crystal, space group, case, theory, remark, ²⁹Si isotropic hyperfine coupling constant [MHz], anisotropic part b of the silicon-29 hyperfine interaction (where A∥ = a + 2b) [MHz]
4H-SiC, P63mc, "point defect Ca_Si, 4H polytype, charge +1, spin 3/2, on the quasi-cubic site of Si, about Cs symmetry, nucleus: Si with 4 C at 1.83 to 1.89 Å, 3.85 Å from the atom with the most spin, mean of 4 alike", PBEsol on HSE06 geometries, a state with opposed spins is lower; the ground state is unsure; the isotropic part lacks core polarization, 5.18, -0.25
c-Si, -, "Te_Si-O_i complex, charge +1, spin 1/2, about Cs symmetry, nucleus: Si with 3 Si at 2.32 to 2.35 Å and 1 Te at 2.68 Å, with the most spin, mean of 2 alike", PBEsol on HSE06 geometries, probably depends on the cell's size; the isotropic part lacks core polarization, -17.9, -10.3